Simulation summary

When the aqueous cleavage of the Si-C bond of Si(OH)3-C≡CH (a cluster model of a low-k film, as made or after a plasma) by acid hydrolysis with H3O⁺ (associative attack at 1 molar etchant, with 3 more water molecules included explicitly) is calculated with PBE0-D3(BJ)/SMD//B3LYP-D4 (remark: this method missed its lab check; probably too high, as the hydronium must stay beside the bond), the ΔG‡ at 25 °C (maximum rise in G from the reactants or any prior minimum) is 143.5 kJ/mol and the log₁₀(k<sub>TST</sub>/s⁻¹) per bond (25 °C, [etchant] = 1 M) is -12.3.
When Si–Si bond rupture on H₂O attack in aqueous medium (silicon represented by the cluster Si(SiH<sub>3</sub>)(OH)F–SiH<sub>3</sub>) (in neat water with 3 additional explicit waters, associative route) is calculated with ωB97M-V/SMD//B3LYP-D4 (remark: this method missed its lab check), the ΔG‡ at 25 °C (maximum rise in G from the reactants or any prior minimum) is 80.4 kJ/mol and the log₁₀(k<sub>TST</sub>/s⁻¹) per bond (pure H₂O, 25 °C) is -1.3.
We ran LC-ωPBE-D3(BJ)/SMD//B3LYP-D4 on B-N bond breaking by OH⁻(aq) in SiBN modeled as a B(OH)<sub>2</sub>-NHSiH<sub>3</sub> cluster (associative attack at 1 molar etchant, with 3 more water molecules included explicitly) (remark: this method missed its lab check) and found that its ΔG‡ at 25 °C (maximum rise in G from the reactants or any prior minimum) is 60.8 kJ/mol and its log₁₀(k<sub>TST</sub>/s⁻¹) per bond (25 °C, [etchant] = 1 M) is 2.1.
We ran LC-ωPBE-D3(BJ)/SMD//B3LYP-D4 on the aqueous cleavage of the Si-N bond of Si(NH2)3-NHSi(CH3)3 (a cluster model of SiCN) by OH⁻ (3 further explicit waters, etchant at 1 mol/L, associative path) (remark: this method missed its lab check; ωB97M-V's Si-N barriers are far below those from measured etch rates) and found that its ΔG‡ at 25 °C (maximum rise in G from the reactants or any prior minimum) is 77.8 kJ/mol and its log₁₀(k<sub>TST</sub>/s⁻¹) per bond (25 °C, [etchant] = 1 M) is -0.8.
We ran DLPNO-CCSD(T)/CBS//B3LYP-D4 plus ωB97M-V/SMD solvation on OH⁻ attack on GeH(SiH<sub>3</sub>)(OH)–H (molecular model of SiGe) in water with rupture of the Ge–H bond (associative attack at 1 molar etchant, with 3 more water molecules included explicitly) (remark: this method missed its lab check; rough, as its top isn't a saddle; ωB97M-V's barriers for Ge and SiGe are far above those from measured etch rates) and found that its ΔG‡ at 25 °C (maximum rise in G from the reactants or any prior minimum) is 112.8 kJ/mol and its log₁₀(k<sub>TST</sub>/s⁻¹) per bond (25 °C, [etchant] = 1 M) is -7.0.
We ran ωB97M-V/C-PCM//B3LYP-D4 on the reaction of HF<sub>2</sub>⁻ with the SiGe oxide model cluster Ge(OH)<sub>3</sub>-OSiH<sub>3</sub> in water that breaks the Ge–O bond (associative attack at 1 molar etchant, with 3 more water molecules included explicitly) (remark: this method missed its lab check) and found that its ΔG‡ at 25 °C (maximum rise in G from the reactants or any prior minimum) is 28.6 kJ/mol and its log₁₀(k<sub>TST</sub>/s⁻¹) per bond (25 °C, [etchant] = 1 M) is 7.8.
When H<sub>3</sub>O⁺-assisted hydrolysis of Si(OSiH<sub>3</sub>)(OH)<sub>2</sub>–OSiH<sub>3</sub> (a cluster mimicking SiO<sub>2</sub>) at the Si–O bond in water (+3 explicit H2O, 1 M etchant, associative route, 2nd alternative to the lowest route found) is calculated with ωB97M-V/SMD//B3LYP-D4 (remark: this method missed its lab check; probably too high, as the hydronium must stay beside the bond), the ΔG‡ at 25 °C (maximum rise in G from the reactants or any prior minimum) is 96.3 kJ/mol.
We ran ωB97M-V/SMD//B3LYP-D4 on H<sub>3</sub>PO<sub>4</sub> attack on a ZrF<sub>3</sub>-OZr(OH)<sub>3</sub> cluster representing ZrO<sub>2</sub> with Zr–O bond rupture in aqueous medium (extra explicit H2O: 3, etchant: 1 mol/L, path: alternative to lowest found, mechanism: metal binds incoming group first) (remark: this method missed its lab check; the metal has fewer neighbors than in many solids, so may react far more easily than its film; the metal may hold too few waters; ωB97M-V's barriers on metals are below measured ones; forms with a further bridge, which can be much lower, were left out) and found that its ΔG‡ at 25 °C (maximum rise in G from the reactants or any prior minimum) is 67.1 kJ/mol.
We ran r²SCAN-D4/SMD//B3LYP-D4 on the aqueous cleavage of the Si-O bond of Si(OH)-O at a corner of the cage Si4O6, whose other corners bear H (a cluster model of SiO2) by OH⁻ (associative attack at 1 molar etchant, with 3 more water molecules included explicitly) (remark: this method missed its lab check) and found that its ΔG‡ at 25 °C (maximum rise in G from the reactants or any prior minimum) is 60.2 kJ/mol and its log₁₀(k<sub>TST</sub>/s⁻¹) per bond (25 °C, [etchant] = 1 M) is 2.3.
We ran ωB97M-V/SMD//B3LYP-D4 on the aqueous cleavage of the Si-N bond of Si(NH2)2F-NHSiH3 (a cluster model of silicon nitride) by HO2⁻ (keeping its O-O bond) (associative attack at 1 molar etchant, with 3 more water molecules included explicitly) (remark: this method missed its lab check; probably overstates the barrier, as another protonated group would leave first; ωB97M-V's Si-N barriers are far below those from measured etch rates) and found that its maximum Gibbs energy rise from the reactants or any on- or off-path minimum to a later transition state at 25 °C is 46.4 kJ/mol, its log₁₀(k<sub>TST</sub>/s⁻¹) per bond (25 °C, [etchant] = 1 M) is 4.7 and its log_10 of the per-bond second-order Eyring rate constant (M⁻¹ s⁻¹) at 25 °C in the dilute limit is 6.5.
When the aqueous-phase reaction of the HF<sub>2</sub>⁻ anion with the cyclic silicon nitride cluster Si(OH)<sub>2</sub>NH(SiH<sub>2</sub>NH)<sub>3</sub> that breaks the Si–N bond of Si(OH)<sub>2</sub>-NH (associative attack at 1 molar etchant, with 3 more water molecules included explicitly) is calculated with ωB97M-V/SMD//B3LYP-D4 (remark: this method missed its lab check; ωB97M-V's Si-N barriers are far below those from measured etch rates), the ΔG‡ at 25 °C (maximum rise in G from the reactants or any prior minimum) is 54.3 kJ/mol, the log₁₀(k<sub>TST</sub>/s⁻¹) per bond (25 °C, [etchant] = 1 M) is 3.3 and the log_10 of the per-bond second-order Eyring rate constant (M⁻¹ s⁻¹) at 25 °C in the dilute limit is 3.3.
We ran ωB97M-V/C-PCM//B3LYP-D4 on Si–Si bond rupture on H₂O attack in aqueous medium (silicon represented by the cluster SiH<sub>2</sub>(OH)–Si(OH)<sub>3</sub>) (in pure water, 3 extra waters treated explicitly, associative pathway other than the most favorable one found) (remark: this method missed its lab check) and found that its ΔG‡ at 25 °C (maximum rise in G from the reactants or any prior minimum) is 125.5 kJ/mol.
We ran r²SCAN-D4/SMD//B3LYP-D4 on the Si-O bond-breaking step in wet etching of SiO<sub>2</sub> (modeled by the Si(OH)<sub>3</sub>-OSi(OH)<sub>3</sub> cluster) by liquid water (in neat water with 4 additional explicit waters, associative route) (remark: this method missed its lab check) and found that its ΔG‡ at 25 °C (maximum rise in G from the reactants or any prior minimum) is 72.4 kJ/mol and its log₁₀(k<sub>TST</sub>/s⁻¹) per bond (pure H₂O, 25 °C) is 0.1.
We ran r²SCAN-D4/SMD//B3LYP-D4 on Si–O bond cleavage in Si(OH)<sub>2</sub>F-OH by F⁻ in aqueous solution (associative attack at 1 molar etchant, with 3 more water molecules included explicitly) (remark: this method missed its lab check) and found that its ΔG‡ at 25 °C (maximum rise in G from the reactants or any prior minimum) is 65.3 kJ/mol and its log₁₀(k<sub>TST</sub>/s⁻¹) per bond (25 °C, [etchant] = 1 M) is 1.3.
When the acid hydrolysis of the Si-O bond in the silicon oxynitride cluster model Si(NH<sub>2</sub>)<sub>2</sub>(OH)-OSiH<sub>3</sub> by aqueous H<sub>3</sub>O⁺ (associative attack at 1 molar etchant, with 3 more water molecules included explicitly) is calculated with r²SCAN-D4/SMD//B3LYP-D4 (remark: this method missed its lab check; probably overstates the barrier, as another protonated group would leave first), the ΔG‡ at 25 °C (maximum rise in G from the reactants or any prior minimum) is 58.4 kJ/mol and the log₁₀(k<sub>TST</sub>/s⁻¹) per bond (25 °C, [etchant] = 1 M) is 2.6.
When the aqueous cleavage of the Si-O bond of Si(CH3)3-OSiH3 (a cluster model of a low-k organosilicate) by acetic acid (3 additional explicit H₂O, etchant at 1 mol L⁻¹, alternative pathway (direct, no adduct) rather than the lowest found) is calculated with PBE0-D3(BJ)/SMD//B3LYP-D4 (remark: this method missed its lab check), the ΔG‡ at 25 °C (maximum rise in G from the reactants or any prior minimum) is 118.7 kJ/mol.